DFT results

We ran DFT-HSE06 on CsYCdCl6 (P312, no. 149) and found that its computed energy gap is 5.57 eV.

We ran HISS on HgCoC4N4Se4 (I-4, no. 82) ((001) plane strained biaxially by +0.8%) and found that its computed energy gap is 3.78 eV.

When ordered Hf0.75Zr0.25O2 (P-4m2, no. 115) ((110) plane strained biaxially by -1%) is calculated with WC, the computed energy gap is 4.34 eV.

When alpha-cristobalite silicon(IV) oxide (+4.5% shear deformation between [001] and [100]) is calculated with sX-LDA (remark: doubtful: the cell may not be fully relaxed), the computed energy gap is 7.04 eV. When unstrained SiO2 (amorphous, fused silica) is measured, the band gap is 9.0 eV (298 K).

When In2HfBr2I4 (C2/m, no. 12) ((100) plane strained biaxially by +1.5%) is calculated with HSE12s, the computed energy gap is 2.78 eV.

We ran SCAN on YSc2Al2N5 (C2/m, no. 12) ((001) plane strained biaxially by -1%) and found that its computed energy gap is 1.12 eV.

We ran DFT-HSE06 on orthorhombic caesium lead bromide (Pnma, no. 62) ([001] axis strained uniaxially by +2%) and found that its computed energy gap is 3.78 eV.

We ran DFT-PBEsol on CuBSSe (Cc, no. 9) ((100) plane strained biaxially by +0.8%) and found that its computed energy gap is 1.28 eV.

We ran GAM on Mg3Cd3S4Se2 (P3m1, no. 156) ((0001) plane strained biaxially by -3%) and found that its computed energy gap is 1.26 eV.

We ran HSE06@PBE on NaLaSn2O6 (P4/mmm, no. 123) and found that its computed energy gap is 3.34 eV.

When Sr3As2O8 (R-3m) (on the lattice of Sr3Nb2O8) is calculated with DFT-r2SCAN, the computed energy gap is 4.25 eV.

We ran DD-RSH-CAM on C4H6N6O3 (C2/c, no. 15) (P = 4 GPa) and found that its computed energy gap is 5.07 eV.

We ran WC on TiVN2 (R-3m, no. 166) and found that its computed energy gap is 0.00 eV.

When Cu2ZnSiS4 (CZSiS) (Pc, no. 7) ([100] axis strained uniaxially by -1%) is calculated with revPBE0, the computed energy gap is 3.91 eV. Experimentally, unstrained Cu2ZnSiS4 (α, orthorhombic) has a band gap of 3.04 eV.

When Hf2CoNiSi2Ge2 (Pm, no. 6) (Pm ordered phase, 75% dissimilar pairs) is calculated with DFT-HSE06, the computed energy gap is 0.00 eV.

We ran HSE06+D3(BJ) on Pt3TeS3Se2 (P3m1, no. 156) ((0001)-plane biaxial strain: -3%, cell clamped out of plane) and found that its computed energy gap is 0.00 eV.

When Ba2LaTaO6 (C2/m, no. 12) is calculated with MN12-SX, the computed energy gap is 5.19 eV.

We ran DFT-HSE06 on titanite-type CaGe2O5 (C2/c, no. 15) ((100) plane strained biaxially by +2.4%) and found that its computed energy gap is 4.07 eV.

When ordered Cd0.2Zn0.8O (I4/mmm, no. 139) ((001) plane strained biaxially by +2%) is calculated with DFT (LDA), the computed energy gap is 0.16 eV.

We ran PBEsol+SOC on Gd2Si2O7 (gadolinium disilicate) (C2/m, no. 12) and found that its computed energy gap is 3.30 eV.

We ran PBEsol+SOC on Mg3NiO4 (Cmmm, no. 65) and found that its computed energy gap is 1.02 eV.

We ran DFT-HSE06 on Ir4Rh4Zn4Al3Ga (P-42m) and found that its computed energy gap is 0.00 eV.

We ran DFT-HSE06 on CdMg7S6Se2 (P3m1) (+3% biaxial strain in the (0001) plane, other dimensions held) and found that its computed energy gap is 3.28 eV.

We ran DFT-PBEsol on CsGaCdCl6 (P312, no. 149) and found that its computed energy gap is 3.61 eV.